{"compound": "a-InGaZnO4 at a low density of 4.75 g/cm³", "system": "O atom (bonded to 1 In, 1 Ga and 1 Zn; 2.51 Å from the defect) at interstitial H (charge +1; as a hydroxyl; nearest metals Ga at 2.6 Å, In at 2.8 Å, Ga at 2.9 Å, Zn at 3.0 Å and Zn at 3.4 Å)", "method": "r2SCAN", "remark": "not checked against measurements; a learned potential made the glass; without the cell's charged background, about 0.2 eV higher per unit of positive charge; with the core hole its sign may differ", "initial-state O 1s binding energy relative to the average for oxygen in the defect-free film [eV]": 0.00, "initial-state O 1s core-level binding energy shift relative to the same atom in the defect-free structure [eV]": 0.09}
{"compound": "quartz (silica)", "space_group": "P3_221, #154", "system": "C interstitial (C_i), total spin moment of 0 μB in the +2 charge state and 1 μB in the +1 charge state", "method": "HISS", "remark": "the same atoms are lower as another defect; one charge is never the lowest (negative U); the carrier changes its orbital on the way; one vibration describes it poorly; such barriers missed their lab check, and real ones can be far lower", "classical barrier for hole capture at charge state +1 (configuration-coordinate diagram) [eV]": 0.12, "nonradiative hole capture barrier in the Marcus approximation, charge state +1 before capture [eV]": 0.01}
{"compound": "Ru (hcp) sigma-7 (21-30)[0001] symmetric tilt boundary containing W", "system": "solute at the most compressed Ru site of the GB, 1 atom per 0.61 nm²", "method": "r2SCAN", "remark": "this method missed its lab check", "segregation energy from substitutional solution in bulk ruthenium (negative when the solute is bound) [eV]": -0.15}
{"compound": "slab model of the orthorhombic Pca21 HfO2 (011) surface (free-standing, 8 cation layers)", "system": "polar axis: c, adsorbed HF: 3 per face, cell area: 37 Å²", "method": "LDA on r2SCAN+rVV10 geometries", "remark": "not checked against measurements", "parent-crystal ΔE vs. bulk monoclinic (P21/c) [meV per cation]": 48.6}